Simulation summary

DFT (LDA) run on Mo2SSe2Te (space group P-6m2), P substituting for S, 25% P (remark: doubtful) finished: total magnetic moment per cell = 0.007 μB, largest atomic spin magnetic moment = 0.001 μB
DFT-PBEsol run on (101) Y₅Au₄Al surface (space group #123), film thickness 10.5 Å finished: surface energy per unit area = 1.47 J/m2
rigid-ion Morse (force field) run on Ca₃MgTi₄O₁₂ (space group #6) (remark: doubtful: the cell and its end members may not have kept one structure) finished: CaTiO₃–MgTiO₃ mixing energy (Pnma endmembers as reference) = 17.56 meV per atom
DFT-HSE06 run on Ag₂Se (silver selenide) (space group #62) (remark: doubtful: it includes the strain energy of another functional's geometry) finished: ΔHf = -0.13 eV per atom; vs experimental value: Ag2Se (P212121): formation enthalpy = -9 kcal/mol (298 K)